Calculated properties

Task: estimate the SevenNet-0 (machine-learned potential) result for Pb3ZrTi2O9 in P4mm (-1.2% biaxial strain in the (100) plane).
Answer: volume 14.0 Å³ per atom